First-principles data

r²SCAN gives VCa3N3 in Cmcm a one-dimensional rms displacement of Ca atoms at 298 K of 0.082 Å, a one-dimensional rms displacement of V atoms at 298 K of 0.065 Å and a one-dimensional rms displacement of N atoms at 298 K of 0.086 Å.
r²SCAN predicts that Gd2Ti4O11 in C2/c has a one-dimensional rms displacement of Gd atoms at 298 K of 0.071 Å, a one-dimensional rms displacement of Ti atoms at 298 K of 0.067 Å and a one-dimensional rms displacement of O atoms at 298 K of 0.080 Å.
r²SCAN gives PtPd2ZnO6 in Cmmm a one-dimensional rms displacement of Zn atoms at 298 K of 0.096 Å, a one-dimensional rms displacement of Pd atoms at 298 K of 0.054 Å, a one-dimensional rms displacement of Pt atoms at 298 K of 0.055 Å and a one-dimensional rms displacement of O atoms at 298 K of 0.071 Å.
r²SCAN+U predicts that α-MoNiO4 in C2/m has a one-dimensional rms displacement of Ni atoms at 298 K of 0.069 Å, a one-dimensional rms displacement of Mo atoms at 298 K of 0.063 Å and a one-dimensional rms displacement of O atoms at 298 K of 0.089 Å.
r²SCAN+U gives paramontroseite VO2 a one-dimensional rms displacement of V atoms at 298 K of 0.067 Å and a one-dimensional rms displacement of O atoms at 298 K of 0.074 Å.
r²SCAN predicts that Be3Cd4Si3O12Te in P-43n has a one-dimensional rms displacement of Cd atoms at 298 K of 0.096 Å, a one-dimensional rms displacement of Be atoms at 298 K of 0.080 Å, a one-dimensional rms displacement of Si atoms at 298 K of 0.068 Å, a one-dimensional rms displacement of O atoms at 298 K of 0.090 Å and a one-dimensional rms displacement of Te atoms at 298 K of 0.100 Å.
r²SCAN gives AuCoS2 in P6_3/mmc a one-dimensional rms displacement of Co atoms at 298 K of 0.061 Å, a one-dimensional rms displacement of Au atoms at 298 K of 0.109 Å and a one-dimensional rms displacement of S atoms at 298 K of 0.067 Å.
r²SCAN+U predicts that CoMgF6 in R-3 has a one-dimensional rms displacement of Mg atoms at 298 K of 0.086 Å, a one-dimensional rms displacement of Co atoms at 298 K of 0.073 Å and a one-dimensional rms displacement of F atoms at 298 K of 0.103 Å.
r²SCAN predicts that hexagonal La2O2S has a one-dimensional rms displacement of La atoms at 298 K of 0.069 Å, a one-dimensional rms displacement of O atoms at 298 K of 0.085 Å and a one-dimensional rms displacement of S atoms at 298 K of 0.083 Å.
r²SCAN predicts that VFeSb in F-43m has a one-dimensional rms displacement of V atoms at 298 K of 0.075 Å, a one-dimensional rms displacement of Fe atoms at 298 K of 0.074 Å and a one-dimensional rms displacement of Sb atoms at 298 K of 0.071 Å.
r²SCAN gives orthorhombic-I HfO2 in Pbca a one-dimensional rms displacement of Hf atoms at 298 K of 0.051 Å and a one-dimensional rms displacement of O atoms at 298 K of 0.066 Å.
r²SCAN gives InPd5P in P4/mmm a one-dimensional rms displacement of Pd atoms at 298 K of 0.078 Å, a one-dimensional rms displacement of In atoms at 298 K of 0.078 Å and a one-dimensional rms displacement of P atoms at 298 K of 0.073 Å.
r²SCAN gives orthorhombic YF3 in Pnma a one-dimensional rms displacement of Y atoms at 298 K of 0.066 Å and a one-dimensional rms displacement of F atoms at 298 K of 0.091 Å.
r²SCAN gives SrCO3 in P21/m a one-dimensional rms displacement of Sr atoms at 298 K of 0.092 Å, a one-dimensional rms displacement of C atoms at 298 K of 0.092 Å and a one-dimensional rms displacement of O atoms at 298 K of 0.120 Å.
r²SCAN predicts that Si2BAs in I-42d has a one-dimensional rms displacement of Si atoms at 298 K of 0.067 Å, a one-dimensional rms displacement of B atoms at 298 K of 0.070 Å and a one-dimensional rms displacement of As atoms at 298 K of 0.064 Å.
r²SCAN predicts that IrSbTe in P2_13 has a one-dimensional rms displacement of Ir atoms at 298 K of 0.055 Å, a one-dimensional rms displacement of Sb atoms at 298 K of 0.060 Å and a one-dimensional rms displacement of Te atoms at 298 K of 0.060 Å.
r²SCAN+U predicts that MnZr4(PO4)6 in R-3 has a one-dimensional rms displacement of Mn atoms at 298 K of 0.113 Å, a one-dimensional rms displacement of Zr atoms at 298 K of 0.070 Å, a one-dimensional rms displacement of P atoms at 298 K of 0.075 Å and a one-dimensional rms displacement of O atoms at 298 K of 0.110 Å.
r²SCAN predicts that CuAl2-type FeGe2 has a one-dimensional rms displacement of Fe atoms at 298 K of 0.065 Å and a one-dimensional rms displacement of Ge atoms at 298 K of 0.078 Å.
r²SCAN gives InZr3F15 in R-3c a one-dimensional rms displacement of In atoms at 298 K of 0.071 Å, a one-dimensional rms displacement of Zr atoms at 298 K of 0.062 Å and a one-dimensional rms displacement of F atoms at 298 K of 0.111 Å.
r²SCAN+rVV10 predicts that VSr2S4 in Pnn2 has a one-dimensional rms displacement of Sr atoms at 298 K of 0.141 Å, a one-dimensional rms displacement of V atoms at 298 K of 0.102 Å and a one-dimensional rms displacement of S atoms at 298 K of 0.123 Å.
r²SCAN gives Cd4OS3 in Pmn2_1 a one-dimensional rms displacement of Cd atoms at 298 K of 0.131 Å, a one-dimensional rms displacement of O atoms at 298 K of 0.112 Å and a one-dimensional rms displacement of S atoms at 298 K of 0.120 Å.
r²SCAN predicts that Pd2YGe2 in I4/mmm has a one-dimensional rms displacement of Y atoms at 298 K of 0.091 Å, a one-dimensional rms displacement of Pd atoms at 298 K of 0.099 Å and a one-dimensional rms displacement of Ge atoms at 298 K of 0.091 Å.
r²SCAN predicts that ZrNF in P2_1/c has a one-dimensional rms displacement of Zr atoms at 298 K of 0.059 Å, a one-dimensional rms displacement of N atoms at 298 K of 0.070 Å and a one-dimensional rms displacement of F atoms at 298 K of 0.103 Å.
r²SCAN gives In(SeO3)F in P-1 a one-dimensional rms displacement of In atoms at 298 K of 0.085 Å, a one-dimensional rms displacement of Se atoms at 298 K of 0.093 Å, a one-dimensional rms displacement of O atoms at 298 K of 0.119 Å and a one-dimensional rms displacement of F atoms at 298 K of 0.132 Å.